| Crystal | System | Method | Remark | Result |
|---|---|---|---|---|
| tetragonal (P42/nmc) ZrO2 with In on 12.5% of the cation sites and compensating vacancies on 3.12% of the O sites | stress-free, one quasi-random Zr28In4O62 cell | LDA | the same calculation in r2SCAN+rVV10 missed its lab check | mean strain-clamped static permittivity, electronic plus ionic 38.1; smallest principal component of the clamped static dielectric tensor 22.1; intermediate principal component of the static permittivity tensor (clamped) 42.6; maximum principal value of the clamped static dielectric tensor (constant strain) 49.7 |
| tetragonal (P42/nmc) ZrO2 co-doped with 12.5 at.% Lu and 12.5 at.% Nb (cation basis) | σ = 0, single SQS configuration, Zr24Lu4Nb4O64 | GGA-PBEsol | the same calculation in r2SCAN+rVV10 missed its lab check | mean strain-clamped static permittivity, electronic plus ionic 39.6; smallest principal component of the clamped static dielectric tensor 23.8; intermediate principal component of the static permittivity tensor (clamped) 44.4; maximum principal value of the clamped static dielectric tensor (constant strain) 50.8 |
| Ba-substituted perovskite SrTiO3 (1 Ba on Sr sites per 4 formula units) | (001)-oriented film under -1% biaxial strain, space group P4mm, pseudocubic axes with a ≤ b, single domain, 0 K, constant strain | GGA-PBEsol | the same calculation in r2SCAN+rVV10 missed its lab check; for one orientation of the dopants; the cell is polar, so this may be a frozen ferroelectric's response; its symmetry isn't settled; omits the quantum motion that keeps real SrTiO3 non-polar | average static dielectric constant 246; static εr perpendicular to the film surface 53.9; εa(0) 342; static permittivity εb 342; c-axis static dielectric constant 53.9 |
| La,Si-codoped polar orthorhombic (Pca2_1) Hf0.5Zr0.5O2 with La on 12.5% and Si on 6.25% of the cation sites and compensating vacancies on 3.12% of the O sites | σ = 0, single SQS configuration, Hf13Zr13La4Si2O62 | LDA | - | mean strain-clamped static permittivity, electronic plus ionic 28.8; static dielectric constant along the long a axis at fixed strain 26.7; static dielectric constant along b at fixed strain 26.7; static relative permittivity εr along the polar c-axis at constant strain 32.8 |
| tetragonal (P42/nmc) ZrO2 with Sc on 3.12% of the cation sites and V on 3.12% of the cation sites | stress-free, one quasi-random Zr30ScVO64 cell | LDA | the same calculation in r2SCAN+rVV10 missed its lab check | mean strain-clamped static permittivity, electronic plus ionic 35.9; smallest principal component of the clamped static dielectric tensor 23.6; intermediate principal component of the static permittivity tensor (clamped) 41.5; maximum principal value of the clamped static dielectric tensor (constant strain) 42.7 |
| rutile (100) TiO2/HfO2 SL | 2 and 1 cation planes in turn, stress-free, space group Pnn2, the ideal rutile cell's axes, single domain at 0 K and fixed strain | GGA-PBEsol | the same calculation in r2SCAN+rVV10 missed its lab check; the rutile cell can't hold a distortion that may lower it; the cell is polar, so this may be a frozen ferroelectric's response; undoped rutile TiO2 comes out much too soft | average static dielectric constant 52.5; out-of-plane static dielectric constant 50.8; εa(0) 50.8; static permittivity εb 56.6; c-axis static dielectric constant 50.2 |
| polar orthorhombic (Pca21) ZrO2 with La on 6.25% of the cation sites and Nb on 6.25% of the cation sites | (001) film at -2% biaxial strain, one quasi-random Zr28La2Nb2O64 cell | GGA-PBEsol | not checked against measurements | mean strain-clamped static permittivity, electronic plus ionic 27.7; static dielectric constant perpendicular to the film plane at constant strain 31.0; average ion-clamped dielectric constant ε∞ 5.61; static dielectric constant along the long a axis at fixed strain 23.0; static dielectric constant along b at fixed strain 29.1; static relative permittivity εr along the polar c-axis at constant strain 31.0 |
| RP-phase Ca3Zr2O7 | (001) film at +2% biaxial strain, space group Cmc21, the ideal Ruddlesden-Popper cell's axes a ≤ b, single domain at 0 K and fixed strain | LDA | not checked against measurements | average static dielectric constant 28.3; static εr perpendicular to the film surface 20.8; εa(0) 32.0; static permittivity εb 32.0; c-axis static dielectric constant 20.8 |
| polar orthorhombic (Pca21) ZrO2 with Al on 6.25% of the cation sites and Ta on 6.25% of the cation sites | stress-free, one quasi-random Zr28Al2Ta2O64 cell | HSE | - | mean strain-clamped static permittivity, electronic plus ionic 26.6; static dielectric constant along the long a axis at fixed strain 20.5; static dielectric constant along b at fixed strain 28.9; static relative permittivity εr along the polar c-axis at constant strain 30.3 |
| Pca2₁ ZrO2 with 12.5% Sb on cation sites, compensated by vacancies on 3.12% of O sites | σ = 0, single SQS configuration, Zr28Sb4O62 | HSE | - | mean strain-clamped static permittivity, electronic plus ionic 35.9; static dielectric constant along the long a axis at fixed strain 24.0; static dielectric constant along b at fixed strain 33.2; static relative permittivity εr along the polar c-axis at constant strain 50.4 |
| P21/c monoclinic phase of HfO2 with N dopants at 3.12% of anion sites and charge-neutralizing O vacancies at 1.56% of sites | lattice-matched to the (111) plane of the polar phase at -2% biaxial strain, in its own lowest-energy orientation, Hf32O61N2 supercell | LDA | not checked against measurements; the monoclinic phase is strongly distorted | mean strain-clamped static permittivity, electronic plus ionic 19.9; clamped static ε⊥, with the long axis at approx. 55° and the twofold axis at approx. 55° to the film normal and the normal within its acute angle 20.4; average ion-clamped dielectric constant ε∞ 5.07; smallest principal component of the clamped static dielectric tensor 15.2; intermediate principal component of the static permittivity tensor (clamped) 19.9; maximum principal value of the clamped static dielectric tensor (constant strain) 24.5 |
| Ca-substituted perovskite SrTiO3 (4 Ca on Sr sites per 8 formula units) | one quasi-random cell, (001) film at +1% biaxial strain, space group Pm, pseudocubic axes a ≤ b, single domain at 0 K and fixed strain | GGA-PBEsol | the same calculation in r2SCAN+rVV10 missed its lab check; the perovskite cell's tilts and polarity may come from its cation order; for one orientation of the dopants; the cell is polar, so this may be a frozen ferroelectric's response; omits the quantum motion that keeps real SrTiO3 non-polar | average static dielectric constant 81.4; static εr perpendicular to the film surface 95.1; εa(0) 39.5; static permittivity εb 110; c-axis static dielectric constant 95.1 |